Computed values

r²SCAN predicts that Sn on Si's site at the 90° Shockley partial in Si (space group Fd-3m) (Burgers vector 1/6⟨112⟩, line along ⟨110⟩, glide plane (111), core structure: glide set, with the double-period reconstruction, one defect per 15.4 Å of line) has a shortest interatomic distance to Sn at the core in charge state 0 of 2.56 angstrom, a Löwdin charge on Sn at the dislocation core in charge state 0 of 0.17 e, a distance of the lowest-energy site from the dislocation core centre, charge state 0 of 4.1 angstrom and a ΔV/V (Voronoi) of its most favorable site in the clean core (q = 0) of 6.6 %.
PBEsol gives Sn_Ir at the 1/2⟨110⟩ edge dislocation in cubic iridium (space group Fm-3m, #225) (slip vector 1/2⟨110⟩ on (111), line sense along ⟨112⟩, one defect per 9.4 Å of dislocation length) a Sn nearest-neighbour distance in bulk of 2.75 angstrom and a Löwdin charge of Sn in the bulk of -0.25 e.
r²SCAN gives Ge-site Sn impurity at the 90-degree Shockley partial dislocation in cubic germanium (space group Fd-3m, #227) (Burgers vector 1/6⟨112⟩, line along ⟨110⟩, glide plane (111), core structure: glide set, with the double-period reconstruction, one defect per 16.1 Å of line) a nearest-neighbour distance of Sn in the bulk, charge state 0 of 2.59 angstrom, a Löwdin atomic charge on Sn in the bulk (q = 0) of 0.26 e and a relaxation volume Ω_rel in the bulk for charge state 0 of 11.0 Å3.